First-principles data

[PET-OMat-S (machine-learned potential)] ordered Ga0.25Al0.75P0.5As0.5 in P3m1, neutral Al_P center (next to 4 Al), 32-atom cell, from the pure elements: formation energy = 3.82 eV